Simulation summary

Compound & Space group & System & Method & Upper cut-off frequency enclosing 50% of the integrated spectral thermal conductivity κ(ω) for 100 nm grains [cm-1] & Upper cut-off frequency enclosing 90% of the integrated spectral thermal conductivity κ(ω) for 100 nm grains [cm-1] \\
\hline
Rb3BS3 & P21/c & at 300 K & r2SCAN+rVV10 & 27 & 82 \\
Cr₄SnS₈ & F4̄3m & T/K = 300 & r²SCAN & 71 & 154 \\
IrPTe & P2₁/c & T/K = 600 & r²SCAN & 98 & 141 \\
Cs₂MnTe₂ & Ibam & T/K = 300 & r2SCAN+rVV10 & 25 & 65 \\
Mg₂PdF₈ & C2/m & T/K = 600 & r²SCAN & 76 & 258 \\
AgGaSnSe₄ & I4̄ & T/K = 600 & r2SCAN+rVV10 & 28 & 64 \\
CeHo3S6 & P21/m & at 300 K & r²SCAN & 57 & 112 \\
Mg4MnSe5 & I-4 & at 300 K & r2SCAN+rVV10 & 60 & 114 \\
KLaP₄O₁₂ & P2₁ & T/K = 300 & r²SCAN & 45 & 484 \\
CuMgAs2O7 & P21/c & at 300 K & r²SCAN & 63 & 232 \\
Ta₂NiRuSn₂ & I4̄2d & T/K = 600 & r²SCAN & 71 & 149 \\
Ba₂MgAsP & Cmc2₁ & T/K = 300 & r2SCAN+rVV10 & 47 & 173 \\
SrRu₂O₆ & P6₃/mcm & T/K = 300 & r²SCAN & 81 & 281 \\
LiSiBO₄ & I4̄ & T/K = 600 & r²SCAN & 164 & 373 \\
Ba₂ScHO₃ & I4mm & T/K = 600 & r²SCAN & 60 & 350 \\
FeAlTeO6 & P-31c & at 600 K & r2SCAN+U & 118 & 333 \\
BaDy₂O₄ & Pnma & T/K = 600 & r²SCAN & 68 & 145 \\
GaSnON & Pca21 & at 600 K & r2SCAN+rVV10 & 59 & 191 \\
ordered Mg₀.₇₅Zn₀.₂₅O & R3̄m & T/K = 300 & r²SCAN & 230 & 417 \\
CdSnSbAs & I2₁2₁2₁ & T/K = 600 & r2SCAN+rVV10 & 34 & 98 \\
In₂GeS & I4̄2d & T/K = 600 & r2SCAN+rVV10 & 43 & 106 \\
Y₂TiVO₆ & P2₁/c & T/K = 300 & r2SCAN+U & 87 & 272 \\
LaScS₃ & Pnma & T/K = 600 & r²SCAN & 65 & 264 \\
NiPt₂O₆ & P3̄1m & T/K = 300 & r2SCAN+U & 103 & 212 \\